Calculated properties

According to DFT (r2SCAN), rhombohedral AmBi (space group No. 166) has an E_f of -0.8 eV atom⁻¹.
At the DFT-LDA level, orthorhombic Al4GaNP4 (space group No. 44) (-1% uniaxial deformation along [001]) shows a directional harmonic mean hole mass ⟨1/m_h*⟩⁻¹ of 0.438 mₑ.